formula, case, theory, remark, "F 1s core ionization energy (relative to the vacuum level of the surface with no adsorbate, calibrated using one experimental peak) [eV]"
bare MgO(100), "F atom (bonded to C, and to Mg of the surface; F-C 1.44 Å, F-surface Mg 2.22 Å; one of 2 alike) of intact adsorbed hexafluorobutadiene, coverage 0.71 per nm²", r2SCAN ΔSCF on r2SCAN+rVV10 geometries, "its lab check passed, but had no case like this; at best metastable, as a reacted form is lower", 691.09
fluorinated m-HfO2(001) with 7.6 bridging F/nm², "surface F atom (bonded to 2 Hf, and to Hf of the adsorbate; 0.1 Å above the adsorbate-free surface's top heavy atom) beside intact adsorbed Hf(NMe2)4, at a coverage of 0.95/nm²", PBEsol ΔSCF on r2SCAN+rVV10 geometries, "its lab check passed, but had no case like this; one of several forms of this termination; the surface is metastable, as it has a lower form", 691.27
bare AlN(10-10), "F atom (bonded to Al of the surface; the higher in binding energy of 2 such) of reacted hexafluorobutadiene (split into 3 × F (on Al) and C4F3 (on Al and N)), coverage 1.08 per nm²", r2SCAN ΔSCF on r2SCAN+rVV10 geometries, "its lab check passed, but had no case like this; other products may be lower", 689.24
"SiO2(101) (α-cristobalite, 4.9 F nm⁻²)", "surface F atom (bonded to Si, and to Ta of the adsorbate; 0.5 Å below the adsorbate-free surface's top heavy atom) beside intact adsorbed TaCl5, at a coverage of 0.61/nm²", r2SCAN ΔSCF on r2SCAN+rVV10 geometries, "its lab check passed, but had no case like this", 693.79